Computed values

compound	symmetry	functional	volume per atom [Å3/atom]
Cs2TlVSe4	I-42m	MACE-MPA-0+D3(BJ) (machine-learned potential)	34.1